First-principles data

[r²SCAN] monoclinic Ba-Pd-In compound BaPdIn(001) slab (No. 12), 17.1 Å thick film: surface energy = 0.45 J/m2
[r2SCAN+SOC] rhombohedral Rh-Ga-Al compound Rh₃Ga₂Al₂(0001) slab (No. 166), 6.7 Å thick film: surface energy = 1.31 J/m2
[LDA] K2CdSnS4 (C2), (100) surface, 17.7 Å film (remark: doubtful: it includes the strain energy of another functional's geometry): surface energy = 0.34 J/m2
[WC] MgSc2Hf (P4/mmm), (110) surface, 11.3 Å film (remark: doubtful: it includes the strain energy of another functional's geometry): surface energy = 1.43 J/m2